According to r2SCAN molecular dynamics, one impact of a neutral 75 eV Ar atom on fluorinated monoclinic HfO<sub>2</sub>(-111) surface with 18.3 F atoms per nm² (θ = 0°, impact point 0.1 Å from the topmost atom, F, trajectory 0.08 Å from F sitting 1.8 Å above the top and 0.69 Å from top-level Hf, T = 0 K, at the instant of maximum force on the projectile) (remark: one trajectory, not a mean) has a projectile force F<sub>proj</sub> of 76.3 eV/Å, a r<sub>NN</sub>(projectile–F) of 1.14 Å, a projectile position along the inward surface normal, with the highest host atom as zero of -2.56 Å and an E<sub>kin</sub> of the projectile of 27.44 eV.

According to r2SCAN molecular dynamics, one impact of a neutral 50 eV Ar atom on (0001) surface of α-quartz SiO<sub>2</sub> with 9.7 geminal silanols per nm², after 6.3 OH/nm² have been substituted by F (incident along the normal, aimed at a point 0.1 Å from the highest Si atom, on a line that passes 1.10 Å from F 0.1 Å above the top and 1.50 Å from O 0.4 Å below the top, slab at 0 K, at the moment of the greatest force on the projectile) (remark: one trajectory, not a mean) has a projectile force F<sub>proj</sub> of 53.9 eV/Å, a r<sub>NN</sub>(projectile–Si) of 1.48 Å, a projectile position along the inward surface normal, with the highest host atom as zero of -0.30 Å and an E<sub>kin</sub> of the projectile of 12.58 eV.

According to r2SCAN molecular dynamics, one impact of a neutral 50 eV Ar atom on Si(111) surface terminated by one H per top-layer Si, after replacement of 7.8 per nm² of the H by Cl (normal incidence, impact parameter 1.72 Å to Cl (2.1 Å above the top) and 1.72 Å to Si (at the top), slab at 0 K, at the instant of peak force on the projectile) (remark: one trajectory, not a mean) has a projectile force F<sub>proj</sub> of 44.8 eV/Å, a r<sub>NN</sub>(projectile–Si) of 1.49 Å and an E<sub>kin</sub> of the projectile of 13.56 eV.

At the r2SCAN molecular dynamics level, one impact of a neutral 25 eV O atom on clean β-Si<sub>3</sub>N<sub>4</sub> (0001) surface after reconstruction (incident along the normal, aimed at a point 0.1 Å from the highest Si atom, on a line that passes 0.10 Å from Si 0.6 Å below the top and 1.66 Å from N at the top, slab at 0 K, at the moment of the greatest force on the projectile) (remark: one trajectory, not a mean) shows a projectile force F<sub>proj</sub> of 102.0 eV/Å, a r<sub>NN</sub>(projectile–Si) of 1.07 Å, a projectile position along the inward surface normal, with the highest host atom as zero of -0.42 Å and an E<sub>kin</sub> of the projectile of 3.41 eV.

At the r2SCAN molecular dynamics level, one impact of a neutral 15 eV Ar atom on clean (100) surface of germanium with buckled dimers in a p(2×2) arrangement (normal incidence, b = 1.00 Å and 1.57 Å to Ge atoms at 1.6 Å and 3.0 Å below the top respectively, T<sub>s</sub> = 0 K, taken at maximum projectile force) (remark: one trajectory, not a mean) shows a projectile force F<sub>proj</sub> of 16.1 eV/Å, a r<sub>NN</sub>(projectile–Ge) of 1.87 Å, a projectile position along the inward surface normal, with the highest host atom as zero of 0.30 Å and an E<sub>kin</sub> of the projectile of 6.40 eV.

At the r2SCAN molecular dynamics level, one impact of a neutral 25 eV Kr atom on W(110) without adsorbates (impacting along the normal, in-plane distances 0.87 Å from the uppermost W and 0.84 Å from an W 2.1 Å below the top, at 0 K, when the force on the projectile peaks) (remark: one trajectory, not a mean) shows a projectile force F<sub>proj</sub> of 49.8 eV/Å, a r<sub>NN</sub>(projectile–W) of 1.73 Å, a projectile position along the inward surface normal, with the highest host atom as zero of -1.36 Å and an E<sub>kin</sub> of the projectile of 7.21 eV.